First-principles data

| compound | symmetry | system | functional | remark | result |
|---|---|---|---|---|---|
| gas-phase reaction VF4 + H2O → VF3(OH) + HF | - | - | PBE0-D3(BJ) | - | absolute wavenumber of the transition state's imaginary normal mode 806 cm⁻¹; dTS(O-H), breaking bond 1.167 Å; dTS(V-F), breaking bond 2.028 Å; r‡(F···H), forming 1.188 Å; r‡(V···O), forming 1.900 Å |
| wurtzite Al0.67Sc0.33N with La on 2.08% of the cation sites | - | stress-free, one quasi-random Al31Sc16LaN48 cell, single domain | r2SCAN+rVV10 | not checked against measurements | C11 298 GPa; C12 147 GPa; C13 132 GPa; C33 211 GPa; C44 97 GPa |
| a-SiO₂ with a surface OH coverage of 4.1 per nm² | - | MoF6 adsorbed on a full inhibitor layer of bis(dimethylamino)dimethylsilane (bound by SiMe2(NMe2)2 + H* → SiC4H12N* + C2H7N; 2.1 per nm²), less one molecule per cell,, 1.45 nm² periodic slab model | r2SCAN+rVV10 | its electronic state is in doubt; one patch of a glass that a learned potential made; the reference layer relaxed to a lower form; the slab has a lower form | shortest molybdenum–oxygen distance, from the molecule to the surface 3.47 Å; height of the precursor Mo atom above the topmost heavy atom of the undisturbed layer -0.6 Å; Bader net charge of the adsorbate -0.22 e |
| clean (110) surface of molybdenum | - | etch step ClF3(g) → Cl (on 3 Mo) + 3 F (each on 3 Mo) (ClF3 breaking its Cl-F bond), in-plane supercell area: 1.12 nm2 | r2SCAN+rVV10 | not checked against measurements | reaction energy relative to the separated reactants -13.61 eV |
| Si(100)(2×1)-H (one H atop each dimer atom) with 5.1 F per nm² substituted for H | - | reaction H(surface) + HF(g) → F(surface) + H2(g), in-plane supercell area: 1.18 nm2 | rev-vdW-DF2//r2SCAN+rVV10 | r2SCAN+rVV10 missed its lab check on metals | mean energy change of the reaction on going from zero to this coverage -0.95 eV; mean reaction energy between 3.4 nm⁻² and this coverage -0.91 eV |
| a-In-Ga-O (cation ratio In:Ga = 1:1) | - | O atom (bonded to 3 In and 1 Ga; 3.23 Å from the defect) at an O vacancy (charge +2; the missing O was bonded to 1 In and 2 Ga; nearest metals In at 2.1 Å, Ga at 2.2 Å, Ga at 2.3 Å, Ga at 2.7 Å and Ga at 3.2 Å) | HSE06 on r2SCAN geometries | such values missed their lab check; a learned potential made the glass; includes a lasting rearrangement of the glass; the sign means little, as η is near 1 | oxygen-17 quadrupolar coupling C_Q 2.13 MHz |
| bare monoclinic WO3(001) | - | ordered monolayer of the phosphonic acid C6H7O3P (R-PO(OH)2 → RPO3H* + H*, R = phenyl, H* on a surface anion), 3.69 molecules per nm², 2 per cell | optB88-vdW on rev-vdW-DF2 geometries | this kind of calculation missed its lab check; such changes were mostly too negative; protons moved, so the layer isn't quite the equation's product | change in work function after coating, taken as the vacuum-level step with band bending neglected -2.17 eV |
| freestanding ZrO₂ membrane with (111) faces and 5 cation layers, derived from the polar oIII polymorph (Pca2_1) | - | polar along c, 1×2 lateral cell, O²⁻ excess on the positive face and equal deficit on the negative face, each 1 per 92 Å² | r2SCAN+rVV10 | not checked against measurements | effective coordination number (ECoN) of cation layer 1 from the positive polar face 5.4; effective coordination number (ECoN) of cation layer 2 from the positive polar face 6.8; effective coordination number (ECoN) of cation layer 3 from the positive polar face 6.8; effective coordination number (ECoN) of cation layer 4 from the positive polar face 6.7; effective coordination number (ECoN) of cation layer 5 from the positive polar face 5.5 |
| antipolar o-ZrO₂ (Pbca) with 6.25% Gd cation substitution compensated by 1.56% vacancies on the O sublattice | - | epitaxially strained to the (111) plane of the polar phase at -3% biaxial strain, in its own lowest-energy orientation, single Zr₃₀Gd₂O₆₃ SQS | r2SCAN+rVV10 | not checked against measurements; 4f levels left out | calculated VBM–CBM gap (counting any defect levels) 4.07 eV |
| Cl substituting for Al at the coincidence interface of Al-terminated θ-CuAl2(001) with TiN(001) | - | area per solute 0.72 nm², supercell with 1:4 surface cells, rotation angle 0°, in-plane strains in TiN of 0.3% and 0.3% | r2SCAN | this method missed its lab check; an idealized interface, with no sites tried inside the TiN | change in ideal work of separation per segregant atom, Rice-Wang thermodynamic model, segregant on the TiN fracture surface (negative if embrittling) -2.14 eV; shift in the work of separation per unit interface area due to segregation, for cleavage leaving the solute on TiN -0.48 J/m^2 |
| β-silicon nitride | P6₃/m, No. 176 | Sb replacing Si (SbSi), q = -1, Sb relaxed off-site to a vacancy–interstitial-like geometry, no electron–phonon scattering, defect density 1e20 cm⁻³ | PBEsol (partly with r2SCAN force constants) + T-matrix and Boltzmann transport | the same calculation in r2SCAN missed its lab check on dopants that give free carriers; this method makes the pure crystal's conductivity far too high | average inverse relaxation time for phonon-defect scattering at 2 THz (mass term only) 2.4 ns⁻¹; average inverse relaxation time for phonon-defect scattering at 3 THz (mass term only) 22 ns⁻¹; average inverse relaxation time for phonon-defect scattering at 4 THz (mass term only) 95 ns⁻¹; average inverse relaxation time for phonon-defect scattering at 6 THz (mass term only) 160 ns⁻¹; average inverse relaxation time for phonon-defect scattering at 8 THz (mass term only) 80 ns⁻¹; average inverse relaxation time for phonon-defect scattering at 12 THz (mass term only) 62 ns⁻¹ |
| amorphous Al₂O₃ surface at a coverage of 7.2 OH per nm² | - | intact adsorbed MeNH2, surface concentration Γ = 0.90 nm⁻² | r2SCAN on r2SCAN+rVV10 geometries | one small patch, and a learned potential made the glass; the surface is metastable, as it has a lower form | vacuum-level shift upon adsorption (vs. the adsorbate-free surface) -0.74 eV |
| single Pt atom on free-standing graphene with a six-atom vacancy (one ring removed) whose 6 edge atoms are substituted by O | - | TS for passing through the sheet | r2SCAN+rVV10 | - | energy penalty for distorting the sheet 4.42 eV |
| F on O's site in amorphous InGaZnO4 | - | at an O site originally bonded to Zn at 1.96 Å, In at 2.03 Å, In at 2.08 Å, Fermi level at the conduction band minimum, against ½F2 and ½O2 | DD-PBE0 | a learned potential made the glass; not checked against measurements; one site in one model | energy of formation for charge state +1 -0.31 eV |
| splitting of SiI₂CH₃* into CH₃* and SiI₂* on the TaSi₂(10-12) surface with silicon as the outermost layer | - | - | rev-vdW-DF2 | - | dTS(C-Si), breaking bond 2.23 Å; TS imaginary mode frequency with a frozen slab (absolute value) 195 cm⁻¹; net atomic Bader charges summed over the adsorbate in the transition state -0.49 e; ZPVE correction to the forward barrier height -0.03 eV |
| HZO | Pc, No. 7 | Al replacing Zr (AlZr), polar orthorhombic phase, Hf and Zr in alternate (001) planes, charge -1, atom: O with 1 Zr at 2.02 Å and 2 Hf at 2.02 to 2.12 Å, 2.8 Å from the defect | HSE06 ΔSCF on r2SCAN geometries | such values missed their lab check | O 1s binding energy shift with respect to the corresponding site in the pristine bulk -0.72 eV; O 1s XPS chemical shift vs. the mean of all oxygen sites in the defect-free crystal -0.49 eV |